Computed values

* bare Si(001) slab with the (2×1) reconstruction, band of the symmetric Ge-H stretch of GeH2 bonded to Ge (one mode per cell) at the reacting site after the step Ge2H6(g) → Ge2H5* + H* (at neighbouring atoms of two dimers in one row (bare Si and bare Si)), 2.4 nm² supercell: PBEsol (remark: the product may have lower forms) harmonic wavenumber 2074 cm-1
* amorphous SiO2 with 4.1 OH/nm², band of the C-H stretch of CH3 bonded to N (2 modes per cell) at the reacting site before the step O-H* + O-SiMe2(NMe2)* → (O)2SiMe2* + HNMe2 (earlier: SiMe2(NMe2)2 binds at O-H and loses NMe2 as HNMe2), 1.5 nm² supercell: PBEsol (remark: such values missed their lab check in r2SCAN+rVV10; one small patch, and a learned potential made the glass) harmonic wavenumber (intensity-weighted mean) 2982 cm-1